Computed values

| crystal | space group | system | method | remark | result |
|---|---|---|---|---|---|
| Pd(100) with subsurface interstitial S | - | 1.6 S atoms/nm², most stable site 2.15 to 4.3 Å deep | rev-vdW-DF2 | - | S vibrational frequency (lowest of three modes, frozen lattice) 377 cm^-1; S vib. freq. (fixed host, 2nd highest of 3 modes) 397 cm^-1; vibrational wavenumber of S in the frozen host (highest of its three modes) 398 cm^-1 |
| CCHCHCHC(ads) → CCHCHCC(ads) + H(ads) on Si-terminated Mo5Si3(110) | - | - | optB88-vdW//rev-vdW-DF2 | not checked against measurements | reaction energy with each species adsorbed separately 0.47 eV |
| wurtzite gallium mononitride | P63mc, #186 | As_N–F_N complex, charge +1, spin 1/2, about C1 symmetry, nucleus: N with 4 Ga at 1.92 to 1.96 Å, 3.37 Å from the atom with the most spin, mean of 2 alike | r2SCAN on HSE06 geometries | this charge is never the stable one | atomic spin population (Voronoi partitioning) 0.066 electrons |
| pristine Si0.5Ge0.5(100) with buckled dimers in a p(2×2) arrangement | - | C atom (bonded to 3 H and C; one of 2 alike) of intact adsorbed acetylacetone (enol), coverage 0.82 per nm² | r2SCAN ΔSCF on r2SCAN+rVV10 geometries | not checked against measurements; one random arrangement of the alloy | C 1s chemical shift relative to C bonded to 3 H and C in gas-phase Hacac, mean of 2 such atoms -1.42 eV; initial-state part of the C 1s shift (relative to C bonded to 3 H and C in gaseous Hacac, a mean over 2 such atoms) 0.25 eV; final-state (screening) part of the C 1s shift (relative to C bonded to 3 H and C in gaseous Hacac, a mean over 2 such atoms) -1.67 eV |
| V_Si near the nitrided SiO2/4H-SiC interface on the polar faces | - | 3.8 Å into the 4H-SiC from interface 2, the C face, (000-1), of 4H-SiC against nitrided SiO2, at a site bonded to 4 C | HSE06 | one site in one model; shallow levels aren't counted; the defect moves or rebonds away from this site; its rebonding leaves an atom further out short of a bond | stable charge state in the p-type limit (EF at the top of the 4H-SiC valence band) 2 e; most stable charge state when EF lies at the CBM of 4H-SiC -3 e |
| 4H-SiC | P63mc | La on C's site, 4H polytype, hexagonal (h) C site, charge +2, 1 unpaired electron, La relaxed off the site, no free-carrier scattering, 1e20 defects/cm³, averaged over directions | r2SCAN + T-matrix and Boltzmann transport | this method missed its lab check on dopants that give free carriers; the defect's scattering is probably a little low; leaves out scattering by the defect's spin or reorientation | κ_lat at 300 K with boundary scattering (L = 20 nm) 21.2 W m⁻¹ K⁻¹; κ_lat at 300 K with boundary scattering (L = 100 nm) 39.8 W m⁻¹ K⁻¹; κ_lat at 300 K with boundary scattering (L = 1000 nm) 59.5 W m⁻¹ K⁻¹ |
| ordered Hf0.5Zr0.5O2 | Pc, #7 | La_Zr–H_i complex, polar orthorhombic phase, Hf and Zr in alternate (001) planes, charge 0, C1 symmetry, local vibrational mode: the highest of 2, mainly a stretch of O-H | RPBE at r2SCAN's lattice | - | harmonic vibrational frequency 3501 cm^-1 |
| O at an interstitial site in amorphous In-Zn oxide (In:Zn = 1:1 at. ratio) | - | at a site where it rests at charge 0 as a peroxide ion, with O bonded to In at 2.19 Å, In at 2.23 Å, In at 2.30 Å, and O bonded to Zn at 1.99 Å, In at 2.27 Å, Fermi level at the conduction band minimum, against ½O2 | HISS | a learned potential made the glass; not checked against measurements, and a related check on crystals missed; one site in one model; includes a lasting rearrangement of the glass | E_form, charge state -2 -1.68 eV |
| reaction SiH3CH3* → CH3* + SiH3* on Si-terminated tetragonal MoSi2(112) precovered with 4.0 N(CH3)2 per nm² | - | 1.24 nm² cell | r2SCAN+rVV10//rev-vdW-DF2 | the same calculation in rev-vdW-DF2 missed its lab check on clean surfaces' barriers; an adsorbed state may be short-lived; the barrier may be too low, as DFT didn't follow the whole path | Ea of the reverse step, with the products adsorbed apart as the reference 2.25 eV |
| gaseous InCl(OMe) | - | name: chloro(methoxo)indium | G0W0@ωB97X-D3(BJ)//ωB97X-D3(BJ) | not checked against measurements | EB of occupied level 1 (numbered from the HOMO, degenerate levels grouped) 8.8 eV; EB of occupied level 2 (numbered from the HOMO, degenerate levels grouped) 10.4 eV; EB of occupied level 3 (numbered from the HOMO, degenerate levels grouped) 10.5 eV; EB of occupied level 4 (numbered from the HOMO, degenerate levels grouped) 11.4 eV; EB of occupied level 5 (numbered from the HOMO, degenerate levels grouped) 11.4 eV; EB of occupied level 6 (numbered from the HOMO, degenerate levels grouped) 12.7 eV |
| InGaZnO4 (amorphous) | - | O atom (bonded to 2 In, 1 Ga and 1 Zn; 2.85 Å from the defect) at an O vacancy (charge +2; the missing O was bonded to 2 Ga and 1 Zn; nearest metals Zn at 2.1 Å, Ga at 2.4 Å, Zn at 2.9 Å, Ga at 2.9 Å and In at 3.1 Å) | r²SCAN | such values missed their lab check; a learned potential made the glass | nuclear quadrupole coupling constant C_Q of ¹⁷O 3.05 MHz; EFG asymmetry parameter η 0.54 |
| bixbyite diindium trioxide | Ia-3, #206 | Mg_In–V_O complex, on the In site with 6 O neighbours at a mean 2.19 Å, net spin 1 μB at charge +2 and 0 μB at charge +1, in a metastable form at charge +1 | DD-r2SCAN + one-dimensional multiphonon theory with HSE06 coupling | the host also self-traps holes; from an extrapolated curve; the repulsion is overstated; such values missed their lab check badly, and real capture can be far faster | direct MPE hole capture cross section at 300 K (initial charge +1) 1.7e-20 cm² |
| Ti5Si3 | P63/mcm | In migration by the vacancy mechanism, on Ti's site, paired with a vacancy of Ti | RPBE on r2SCAN geometries | not checked against measurements; an upper bound; activation energies built on it missed their lab check | migration energy along [001] 2.50 eV; upper limit on the migration energy for diffusion in all three dimensions 3.46 eV; maximum saddle-point energy of the dopant-moving jumps, with the lowest dopant–vacancy pair as zero 0.92 eV |
| As dangling bond (backed by one Al, one Ga and one In) with added SH near the interface of Al2O3 on As-terminated In0.5Ga0.5As(001) | - | 0.8 Å into the In0.5Ga0.5As from interface 2, the lower As-terminated (001) face of In0.5Ga0.5As against Al2O3 | HSE06 | one site in one model; the defect moves or rebonds away from this site; the site was built around H, so may be tight; a lower structure may be missing; the passivant also bonds to other atoms; includes a wider rearrangement of the stack; a nearby site is lower; a lower state of another sort isn't counted; not checked against measurements | SH dissociation energy to the free SH radical, Fermi level at the valence-band edge of In0.5Ga0.5As 1.37 eV; ΔEb (positive if bound) vs. free •SH, EF = (E_VBM + E_CBM)/2 of In0.5Ga0.5As 1.63 eV |
| alpha-cristobalite SiO2 (101) surface carrying 4.9 × 10¹⁴ single silanols/cm² | - | band of the umbrella of CH3 bonded to O (one mode per cell) at the reacting site after the step O-HfCl3* + MeOH → O-HfCl2(OMe)* + HCl (earlier: HfCl4 binds at O-H and loses Cl as HCl), 1.6 nm² cell | rev-vdW-DF2 | not checked against measurements; the product may have lower forms | IR intensity per cell with the field normal to the surface 0.3 km/mol |
| amorphous oxide with a metal composition of In:Ga:Zn = 1:4:1 | - | O atom (bonded to 1 In and 2 Ga at 1.85 to 2.09 Å), defect-free, quenched sample 8 | r²SCAN | such values missed their lab check; a learned potential made the glass | nuclear quadrupole coupling constant C_Q of ¹⁷O 5.57 MHz; EFG asymmetry parameter η 0.67 |
| zincblende gallium monoarsenide | F-43m, #216 | B_Ga–Ga_As complex, charge -1, spin 1/2, about Cs symmetry, nucleus: As with 4 Ga at 2.46 Å, 8.01 Å from the atom with the most spin, mean of 2 alike | r2SCAN on HSE06 geometries | - | atomic spin population (Voronoi partitioning) 0.022 electrons |
| antiferrodistortive strontium titanium trioxide | - | Pt_Ti, charge +1, spin 1/2, about C1 symmetry, nucleus: Pt with 6 O at 1.93 to 1.99 Å, part of the defect and with the most spin | DD-PBE0 on HSE06 geometries | some of the distortion may be the host's own | atomic spin population (Voronoi partitioning) 0.431 electrons |
| rutile tin(IV) oxide | - | N_O, neutral, 1 unpaired electron | HSE06 (partly with r2SCAN force constants) + T-matrix | not checked against measurements; leaves out scattering by the defect's spin or reorientation | frequency of the lowest phonon-scattering resonance, sharp or broad, determined from scattering phase shifts 8.6 THz |
| an O vacancy near the interface of monoclinic HfO2(001) on amorphous SiO2 | - | 6.0 Å into the amorphous SiO2 from interface 1, total charge 0, reaction: Si-Si + HCl → Si-Cl + H-Si | RPBE + transition-state theory with a kT/h prefactor | one path at one site in one model; the reactants have a lower arrangement; not checked against measurements | log10 of the ZPE-corrected forward rate constant in s⁻¹ at 125 °C -2.0; log10 of the ZPE-corrected forward rate constant in s⁻¹ at 400 °C 4.3 |
| amorphous oxide with a metal composition of In:Ga:Zn = 3:1:1 | - | O atom (bonded to 3 In; 2.84 Å from the defect) at an O vacancy with one H 2.9 Å away (charge -1; as H on metal; the missing O was bonded to 2 In, 1 Ga and 1 Zn; the metals nearest to the vacant site are In at 1.4 Å, Ga at 1.7 Å, In at 2.5 Å, Zn at 2.5 Å and In at 3.6 Å) | LAK on r2SCAN geometries | such values missed their lab check; a learned potential made the glass; metals trap two of the electrons, and in HSE06 such forms are almost never as stable as charge +1 | nuclear quadrupole coupling constant C_Q of ¹⁷O 4.92 MHz |
| amorphous Ga2O3 | - | O atom (of a hydroxyl; neighbours Ga at 1.90 Å (which has 5 O), Ga at 2.10 Å (6 O); H at 0.973 Å; 0.97 Å from the defect) at interstitial H (charge +1; as a hydroxyl; nearest metals Ga at 2.3 Å, Ga at 2.6 Å, Ga at 2.7 Å, Ga at 2.7 Å and Ga at 2.9 Å) | r²SCAN | such values missed their lab check; a learned potential made the glass | nuclear quadrupole coupling constant C_Q of ¹⁷O -6.11 MHz; EFG asymmetry parameter η 0.74 |
| Ru(chd)(CO)3 adsorbed on Al/Ru-terminated RuAl(110) | - | chd: 1,3-cyclohexadiene | rev-vdW-DF2 | - | shortest Ru-Al distance (adsorbate Ru, surface Al) 2.67 Å; shortest bond from adsorbate Ru to surface Ru 2.82 Å; shortest C-Ru distance (adsorbate C, surface Ru) 2.00 Å; shortest C-Al distance (adsorbate C, surface Al) 2.28 Å; shortest O-Ru distance (adsorbate O, surface Ru) 2.19 Å; maximum Ru–C bond distance in the adsorbate 2.38 Å |
| aqueous-phase conversion of [Mn(C2HO4)(H2O)4]⁺ to [Mn(C2O4)(H2O)4] with release of H⁺ | - | ligand, in any protonation state: oxalate | LC-ωPBE-D3(BJ)/SMD//B3LYP-D4 with no outer waters and a literature proton hydration energy | the same calculation in ωB97M-V/SMD missed its lab check; the method's mean absolute error on like measurements is 4.1 log units | acid dissociation constant (pKa) at 25 °C 1.1 |